DFT results

We ran r²SCAN on IrLa₂Ca (No. 160) and found that its volume is 37.9 Å³ per atom.
When ScLiGeSe₃ (No. 11) is calculated with r2SCAN+rVV10, the nearest neighbours (Ge–Se) is 2.52 Å, the nearest neighbours (Sc–Se) is 2.69 Å and the nearest neighbours (Li–Se) is 2.70 Å.
We ran r²SCAN on the 193Ir Mössbauer resonance in IrMn₃ (No. 59) and found that its isomer shift against Ir metal (Ir) is 1.04 mm/s.
When KCs₃Sb₂O₅ (No. 8) is calculated with r2SCAN+rVV10, the volume is 25.2 Å³ per atom.
When HgGaPaCl6 (P-31c) is calculated with r2SCAN+rVV10, the field gradient Vzz (Ga) is 0.46 ×10²¹ V/m², the field gradient's asymmetry (Ga) is 0.00, the quadrupole coupling size (Ga) is 1.89 MHz, the highest NQR line (Ga) is 0.944 MHz, the field gradient Vzz (Pa) is 2.83 ×10²¹ V/m² and the field gradient's asymmetry (Pa) is 0.00.
We ran r2SCAN+rVV10 on ZnLa₅Se₄ (No. 139) and found that its absorption of a small sphere in water (400 to 700 nm) is 34 μm²/μm³ and its absorption of a small sphere in water (700 to 1350 nm) is 11 μm²/μm³.
When AlY₃N (No. 221) is calculated with r²SCAN, the absorption of a small sphere in water (400 to 700 nm) is 16 μm²/μm³ and the absorption of a small sphere in water (700 to 1350 nm) is 1.9 μm²/μm³.
We ran r²SCAN on Zr₂ScC₂ (No. 71) and found that its shear modulus is 107 GPa, its Young's modulus is 257 GPa, its Poisson ratio is 0.20, its density is 5.32 g/cm³, its hydrostatic bulk modulus is 140 GPa and its universal anisotropy index is 0.28.
When GaAuBa (No. 198) is calculated with r²SCAN, the elastic constant (C11) is 68.9 GPa, the elastic constant (C12) is 43.6 GPa and the elastic constant (C44) is 21.0 GPa.
When AgPtPdSb (No. 216) is calculated with r²SCAN, the states at the Fermi level is 0.35 per eV per atom.
When BiTeAt (No. 156) is calculated with r2SCAN+rVV10, the mean electron mass is 0.32 electron masses.
When Cs5SiAs3 (Pnma) is calculated with r2SCAN+rVV10, the mean Bader charge (Cs) is 0.69 e, the mean Bader charge (Si) is 1.02 e and the mean Bader charge (As) is -1.50 e.
We ran r²SCAN on Rh₄MgCa₂Sb₃ (No. 115) and found that its plasma frequency is 3.47 eV, its rms Fermi velocity is 4.12 ×10⁵ m/s, its resistivity times mean free path is 18.7 ×10⁻¹⁶ Ω m², its lowest plasma frequency is 3.20 eV, its highest plasma frequency is 3.60 eV and its resistivity times mean free path along best axis is 16.5 ×10⁻¹⁶ Ω m².
When the 119Sn Mössbauer resonance in NH₄ZrSnF₇ (No. 53) is calculated with r²SCAN, the isomer shift against CaSnO3 or SnO2 (Sn) is 3.63 mm/s, the quadrupole splitting (Sn) is 1.73 mm/s, the field gradient Vzz (Sn) is -20.7 ×10²¹ V/m² and the field gradient's asymmetry (Sn) is 0.19.
We ran r²SCAN on Pb₃NiTb₅ (No. 193) and found that its electrons per atom (filled shells, Tb 5d) is 2.0, its band centre from the Fermi level (filled shells, Tb 5d) is -1.94 eV, its electrons per atom (filled shells, Ni 3d) is 8.9, its band centre from the Fermi level (filled shells, Ni 3d) is -2.06 eV, its electrons per atom (filled shells, Pb 6s) is 1.5 and its band centre from the Fermi level (filled shells, Pb 6s) is -8.85 eV.
We ran r²SCAN on Sc3Hf2Zr (P21/m) and found that its plasma frequency is 2.73 eV, its rms Fermi velocity is 2.17 ×10⁵ m/s, its resistivity times mean free path is 16.1 ×10⁻¹⁶ Ω m², its lowest plasma frequency is 2.55 eV, its highest plasma frequency is 2.96 eV and its resistivity times mean free path along best axis is 12.8 ×10⁻¹⁶ Ω m².
When TcNd₆O₁₂ (No. 148) is calculated with r²SCAN, the mean electron mass is 7.60 electron masses.
We ran r2SCAN+U on HfMnSb₂O₈ (No. 65) and found that its net moment is 0.00 μB per atom.
When V₂FeO₄ (No. 88) is calculated with GW (G0W0@HSE06), the theoretical band gap is 2.21 eV.
We ran r²SCAN on PtPd₂Fe₂ (No. 71) and found that its plasma frequency is 6.04 eV, its rms Fermi velocity is 5.64 ×10⁵ m/s, its resistivity times mean free path is 9.26 ×10⁻¹⁶ Ω m², its lowest plasma frequency is 5.23 eV, its highest plasma frequency is 6.91 eV and its resistivity times mean free path along best axis is 6.62 ×10⁻¹⁶ Ω m².
We ran HSE on Ti₂CuO₅ (No. 15) and found that its theoretical band gap is 3.47 eV.
We ran r²SCAN on Zn₄Ag₃Pt₂ (No. 12) and found that its mean Bader basin volume (Pt) is 20.2 Å³, its mean Bader basin volume (Ag) is 16.1 Å³ and its mean Bader basin volume (Zn) is 11.7 Å³.
We ran r²SCAN on HfRu3Ga2 (P-3m1) and found that its interband ε2 (3 eV) is 17 and its interband ε2 (5 eV) is 14.
When GaHfCu₂ (No. 225) is calculated with r²SCAN, the colour CIELAB (L*) is 75, the colour CIELAB (a*) is 3, the colour CIELAB (b*) is 1 and the colour CIELAB (C*) is 3.